First-principles data

crystal; symmetry; case; measured; method; remark; result
NaSrAlH6; F-43m; +3% shear, axes [001] and [110]; -; DFT-PBEsol; -; static dielectric constant ε0 11.3
Ba3MgO; Pm-3m; -; -; DFT-r2SCAN; -; enthalpy of formation -1.12 eV per atom
Pb2Cd2S3Se; R-3m; -; -; r2SCAN+rVV10; doubtful: it includes the strain energy of another functional's geometry; enthalpy of formation -0.72 eV per atom
InAl2PSb2; Cm; -; -; DFT-r2SCAN; -; mean atomic volume 28.1 A^3/atom
Ti2PdSb3; P-4m2; -; -; DFT-HSE06; -; minimum optical phonon frequency ω_min at the Γ point (imaginary modes negative) 51.50 1/cm
AgAl3As2Te2; P-4m2; (100) in-plane biaxial strain of +1.6%; -; PBEsol+D3(BJ); -; mean atomic volume 26.0 A^3/atom
Mg5CdS2Se2Te2; P1; -; -; DFT-PBEsol; -; K0 47 GPa
Cs2K2ZnBi2; R-3m; -; -; DFT-PBEsol; -; minimum optical phonon frequency ω_min at the Γ point (imaginary modes negative) 19.35 1/cm
Mg2HfIn; P4/mmm; -; -; DFT-PBEsol; -; "elastic tensor component C13 41.84 GPa; elastic tensor component C33 117.6 GPa; elastic tensor component C44 57.60 GPa; Drude ħω_p (rms average over x, y and z) 4.247 eV; free-carrier plasma energy in the ab plane 4.285 eV; Drude ħω_p (c-axis component) 4.169 eV"
γ-Mg2SiO4; -; +3% strain along the [111] axis, no transverse cell relaxation; unstrained Mg2SiO4 (forsterite, Pnma): band gap = 8.7 eV (300 K, normal-incidence specular reflectance); DD-RSH-CAM; -; computed minimum direct band gap 8.764 eV
Ga5P4Sb; R3m; -; -; SevenNet-0 (machine-learned potential); -; mean atomic volume 22.3 A^3/atom
PbSnSSe; P2/m; uniaxial strain ε = -0.5% along [100]; -; DFT (LDA); -; computed band-gap energy 0.00 eV